Calculated properties

the reaction MoCp2Cl2* → MoCpCl2* + (Cp)* on Mo(110) precovered with 5.7 CH3 per nm², 1.75 nm² cell
functional: r2SCAN+rVV10//rev-vdW-DF2
remark: the same calculation in rev-vdW-DF2 missed its lab check on clean surfaces' barriers; any barrier to entering the layer is left out; no saddle, and the path may rise further
energy of the proposed path's top relative to the gas-phase reactant: -0.88 eV